DFT-PBEsol run on Ta diffusion along the coincidence interface of Rh(111) with N-terminated TiN(111), matched at 16:13 surface cells, rotated by 13.9°, TiN strained by -0.4% and -0.4% (remark: the same calculation in r2SCAN missed its lab check; an idealized interface) finished: Ta–V pair migration energy along [-101] (Rh sites) = 2.50 eV, Ta–V pair migration energy along [1-21] (Rh sites) = 2.50 eV